Crystal	Space group	Theory	Direct absorption onset at α = 1 μm⁻¹ [eV]	Calculated absorption onset relative to the band gap [eV]	Direct absorption onset at α = 10 μm⁻¹ [eV]	Linear absorption coefficient (direct transitions, 589 nm) [per μm]	Ideal solar conversion efficiency of a 0.5 micron thick PV cell without phonon-assisted absorption [%]
Al1 Cd1 Cl6 In1	#149	r²SCAN+rVV10 shifted to the HSE06 gap	4.27	0.20	4.50	0.00	0.0
Br2 C1 Ca1 N2 Yb1	#8	r²SCAN shifted to the HSE06 gap	3.16	0.08	3.23	0.00	3.0
Ba2 O4 Ti1	#139	r²SCAN shifted to the HSE06 gap	4.27	0.98	4.51	0.00	0.7
Co1 F4 Ni1	#65	r²SCAN+U shifted to the HSE06 gap	6.00	1.15	6.14	0.00	0.0
Ag1 Br4 La1	#12	r²SCAN+rVV10 shifted to the HSE06 gap	3.92	0.48	4.40	0.00	0.1
C3 Cs3 I1 O9 Pb2	#12	r²SCAN shifted to the HSE06 gap	4.65	0.27	4.88	0.00	0.0
Au6 Cs1 Rb3 S5	#157	r²SCAN+rVV10 shifted to the HSE06 gap	3.22	0.22	3.76	0.00	2.7
In1 K3 S6 Y2	#12	r²SCAN+rVV10 shifted to the HSE06 gap	3.21	0.22	3.47	0.00	2.5